SevenNet-0 (machine-learned potential) gives Sr3PbS4 [No. 123] an isotropic shear modulus μ (Hill approximation) of 24.98 GPa, a VRH Young's modulus of 64.12 GPa, a C11 of 82.72 GPa, a C12 of 43.16 GPa, a C13 of 23.21 GPa and a C33 of 99.73 GPa.
HSE gives TaCu2In [No. 225] (ε_biax = +3% in the (110) plane, all other strains zero) a lowest ω_opt(Γ) (< 0 if imaginary) of 116.4 cm⁻¹.
HSE predicts that ZnAl2ZrN4 [Pm] has a calculated electronic band gap of 3.68 eV.
r²SCAN predicts that Tl4Pt2S2TeSe [No. 8] has a lowest ω_opt(Γ) (< 0 if imaginary) of 15.93 cm⁻¹.
HISS gives Sc2TiGaC [No. 123] an average volume per atom of 16.3 A^3/atom.
MS-PBEl predicts that Zr2Ti3Ir [No. 166] has an average volume per atom of 18.3 A^3/atom.
LDA predicts that Li2BaSrP2 [No. 44] has an average volume per atom of 22.6 A^3/atom.
GGA-PBEsol gives MoAuSe4 [P2/m] a bulk modulus B of 37 GPa.
GGA-PBEsol predicts that MgCd2ZnSO3 [No. 6] (+1.6% [010] uniaxial strain, lateral dimensions fixed) (remark: without LO-TO splitting) has a highest Γ-point phonon frequency of 507 cm⁻¹.
TASK predicts that LaPtSb [F-43m] has an electron effective mass of 0.03 m₀.
MN15-L predicts that Hf2CrN [No. 71] has a magnetic moment per atom of 0.58 Bohr magnetons per atom.
r²SCAN gives Cd3ZnSeTe3 [No. 25] a lowest ω_opt(Γ) (< 0 if imaginary) of 35.83 cm⁻¹, a lattice thermal conductivity (κxx + κyy + κzz)/3 at room temperature of 4.637 W/m·K and a mean κ_lat of the monoisotopic crystal at room temperature of 4.704 W/m·K.
r2SCAN+SOC gives Mg5GaSn [No. 123] a formation energy per atom of -0.14 eV/atom.
vdW-DF3-opt1 gives La3FeBi [No. 160] an average volume per atom of 28.5 A^3/atom.
HISS predicts that SrRhP [No. 187] (remark: doubtful) has a mean carrier speed at the Fermi energy of 4.560 10⁵ m/s.
GGA-PBEsol gives RbCdInI6 [No. 149] a hole eff. mass (directional harmonic avg.) of 1.087 m₀, an isotropic shear modulus μ (Hill approximation) of 3.95 GPa, a VRH Young's modulus of 10.55 GPa, a C11 of 22.58 GPa and a C12 of 11.32 GPa.
r2SCAN+rVV10 gives CoPtSe4 [No. 10] (ε_[010] = -1.5%, uniaxial) a largest Co–ligand distance in the first coordination shell of 2.375 Å and a mean ε_trans of 0.502 %.
r2SCAN+rVV10 gives Ba2TaMnO6 [No. 225] (remark: not the ground state) an average volume per atom of 13.2 A^3/atom.
When BeO (hexagonal, P63mc) is measured, the refractive index is 1.719 (293 K). G0W0+BSE gives zinc-blende BeO a real part of the complex refractive index at 589 nm with excitonic effects of 1.761.
GGA-PBEsol gives MgCd2SbClI2 [Pm] a bulk modulus B of 17 GPa.
HSE06+D3 predicts that CSbO3 [R-3m] (remark: without LO-TO splitting) has a highest Γ-point phonon frequency of 1560 cm⁻¹.
r2SCAN+rVV10 gives InGaAl2Sb3As [No. 8] a calculated electronic band gap of 0.73 eV.
GGA-PBEsol gives BaMg3Te4 [No. 194] a formation energy per atom of -1.02 eV/atom.
r²SCAN predicts that TiAu4 [No. 87] has a density of states N(E) averaged over approximately EF ± 0.4 eV of 0.712 states/eV per atom and a Γ-point frequency of the computational cell's topmost phonon branch of 214.8 cm⁻¹.